scacchite (MnCl₂) by r2SCAN+U+rVV10 and HSE06 → maximum polar-mode LO frequency ωLO 290 cm⁻¹
O3-CrNaO₂ by r2SCAN+U and HSE06 → electronic part of the relative permittivity (εel) 3.80, ionic permittivity 4.55, refr. index 1.95, optical birefringence 0.334, sub-gap reflectivity R 0.104, electronic polarisability 4.68 Å³ per formula unit